Computed values

isolated slab with 16 metal-atom layers built from bulk P42/nmc HfO2 in the (112) orientation, indices defined for lattice constants 3.6, 3.6, 5.2 Å, nothing adsorbed, not allowed to lower its symmetry by r²SCAN+rVV10 (remark: not checked against measurements; keeps its phase only while its symmetry is held) → spacing between cation layers 1 and 2 (counted from the surface, mean of both faces) 1.361 Å, spacing between cation layers 2 and 3 (counted from the surface, mean of both faces) 2.083 Å, spacing between cation layers 3 and 4 (counted from the surface, mean of both faces) 1.683 Å, spacing between cation layers 4 and 5 (counted from the surface, mean of both faces) 1.846 Å, spacing between cation layers 5 and 6 (counted from the surface, mean of both faces) 1.791 Å, spacing between cation layers 6 and 7 (counted from the surface, mean of both faces) 1.805 Å
m-ZrO2 (110) slab in vacuum (P21/c, 8 cation layers), surface oxygen replaced by chlorine (2 Cl per O), 1 O exchanged per side per 39 Å² by r²SCAN+rVV10 (remark: not checked against measurements) → spacing between cation layers 1 and 2 (counted from the surface, mean of both faces) 1.457 Å, spacing between cation layers 2 and 3 (counted from the surface, mean of both faces) 2.159 Å, spacing between cation layers 3 and 4 (counted from the surface, mean of both faces) 1.508 Å, spacing between cation layers 4 and 5 (counted from the surface, mean of both faces) 2.134 Å
free-standing (101) slab of polar orthorhombic (Pca21) Hf0.5Zr0.5O2 with 8 cation layers, polar axis along c, alternating Hf/Zr layers, 3 OH⁻ added to the positive face and 3 H⁺ to the negative face per 1×2 cell (74 Å²) by r²SCAN+rVV10 (remark: not checked against measurements) → spacing between cation layers 1 and 2 (counted from the polarization's positive face) 1.618 Å, spacing between cation layers 2 and 3 (counted from the polarization's positive face) 1.848 Å, spacing between cation layers 3 and 4 (counted from the polarization's positive face) 1.781 Å, spacing between cation layers 4 and 5 (counted from the polarization's positive face) 1.834 Å, spacing between cation layers 5 and 6 (counted from the polarization's positive face) 1.774 Å, spacing between cation layers 6 and 7 (counted from the polarization's positive face) 1.880 Å